DFT results

CoFe (Cmmm, #65), (010) surface, thickness t = 6.1 Å by PET-OMat-S (machine-learned potential) → surface energy 2.32 J m-2